| Crystal | Symmetry | System | Functional | Average transverse strain [%] |
|---|---|---|---|---|
| 2H-ScCuO2 | P63/mmc | -2% uniaxial strain along [0001] | r²SCAN | 0.754 |
| Pb2Sn2S3Se | R-3m | -4.5% uniaxial strain along [0001] | r²SCAN | 1.577 |
| MgZn4SSe4 | I-4m2 | -1% uniaxial strain along [001] | HSE06 | 0.377 |
| ScAgGa | P-6m2 | +0.75% uniaxial strain along [1-100] | r²SCAN | -0.221 |
| Cd4S2SeTe | R3m | +1.5% uniaxial strain along [1-100] | r²SCAN | -0.523 |
| hexagonal Ni3In | - | -0.8% uniaxial strain along [1-100] | r²SCAN | 0.262 |
| alpha-BeO | - | +1% uniaxial strain along [11-20] | r²SCAN | -0.188 |
| L10 IrMn | P4/mmm | +0.75% uniaxial strain along [001] | r²SCAN | -0.252 |
| ScZn2SbO6 | R3 | +2.4% uniaxial strain along [0001] | r²SCAN | -0.597 |
| MgGa2GeN4 | I-42m | -0.5% uniaxial strain along [001] | HSE06 | 0.186 |
| Sc3InN4 | P4/mmm | +0.5% uniaxial strain along [001] | r²SCAN | -0.124 |
| SrLaAu2P2 | P-3m1 | -2.4% uniaxial strain along [11-20] | r²SCAN | 0.764 |
| 9R-BaSiO3 | - | -3% uniaxial strain along [1-100] | r²SCAN | 0.693 |
| Hf2V3Pt | R-3m | +1.5% uniaxial strain along [0001] | r²SCAN | -0.495 |
| Zr2SnS2Se4 | P3m1 | -2.4% uniaxial strain along [11-20] | r2SCAN+D3(BJ) | 0.517 |
| Cd2HgZnS4 | R3m | +3% uniaxial strain along [1-100] | HSE06 | -0.998 |